{"formula": "cubic ordered Ga0.25Al0.75P", "sg": "P-43m, No. 215", "case": "Pd_{i}, ordered alloy", "xc": "DFT-r2SCAN", "Bader charge of the Pd atom (defect charge +1) [e]": -0.30, "Bader charge of the Pd atom (defect charge 0) [e]": -0.52}